Computed values

a free-standing (100) film of 6 cation layers cut from monoclinic (P21/c) Hf0.5Zr0.5O2, Hf and Zr in alternate planes, with 1 × (O replaced by 2 Cl) on each face per 27 Å² cell
functional: r²SCAN+rVV10
remark: not checked against measurements
spacing between cation layers 1 and 2 (counted from the surface, mean of both faces): 2.255 Å
spacing between cation layers 2 and 3 (counted from the surface, mean of both faces): 2.791 Å
spacing between cation layers 3 and 4 (counted from the surface, mean of both faces): 2.250 Å

isolated slab with 8 metal-atom layers built from bulk P42/nmc ZrO2 in the (100) orientation, indices based on a 3.6 × 3.6 × 5.2 Å unit cell, Cl substituted for 1 O per 37 Å² on each face, 2 Cl per O removed
functional: r²SCAN+rVV10
remark: not checked against measurements
spacing between cation layers 1 and 2 (counted from the surface, mean of both faces): 1.563 Å
spacing between cation layers 2 and 3 (counted from the surface, mean of both faces): 1.936 Å
spacing between cation layers 3 and 4 (counted from the surface, mean of both faces): 1.750 Å
spacing between cation layers 4 and 5 (counted from the surface, mean of both faces): 1.837 Å

a free-standing (100) film of 4 cation layers cut from cubic (Fm-3m) HfO2, bare
functional: r²SCAN+rVV10
remark: not checked against measurements; the film left that phase as it relaxed, and what it became depends on the search
spacing between cation layers 1 and 2 (counted from the surface, mean of both faces): 2.677 Å
spacing between cation layers 2 and 3 (counted from the surface, mean of both faces): 2.680 Å

isolated slab of 7 cation layers cleaved from bulk rutile TiO2 (P42/mnm) along the (001) plane, nothing adsorbed on either face
functional: r²SCAN+rVV10
remark: not checked against measurements
spacing between cation layers 1 and 2 (counted from the surface, mean of both faces): 0.946 Å
spacing between cation layers 2 and 3 (counted from the surface, mean of both faces): 1.847 Å
spacing between cation layers 3 and 4 (counted from the surface, mean of both faces): 1.397 Å